First-principles data

Crystal & Symmetry & System & Method & ΔE vs. competing-phase mixture (PBEsol) [meV/atom] \\
\hline
ScCoTe & F-43m & compare: mixture & PBEsol against the same mixture relaxed again & -16 \\
Cd2Mg3Sr & P6/mmm & compare: mixture & PBEsol against the same mixture relaxed again & 5 \\
K2FeO4 & Pnma & compare: mixture & PBEsol against the same mixture relaxed again & -222 \\
LiMg3Ti2B12 & P6mm & compare: mixture & PBEsol against the same mixture relaxed again & 49 \\
Cu11CoIn4S16 & P-4m2 & compare: mixture & PBEsol against the same mixture relaxed again & 32 \\
SrBa2C6F5 & P-6m2 & compare: mixture & PBEsol against the same mixture relaxed again & 44 \\
ZnHf2Ge2As2 & P-4m2 & compare: mixture & PBEsol against the same mixture relaxed again & 11 \\
TiZr5N6 & P-3m1 & compare: mixture & PBEsol against the same mixture relaxed again & 27 \\
Lu2Ge3O9 & P2_13 & compare: mixture & PBEsol against the same mixture relaxed again & 91 \\
ULi3F6 & Cmcm & compare: mixture & PBEsol against the same mixture relaxed again & 37 \\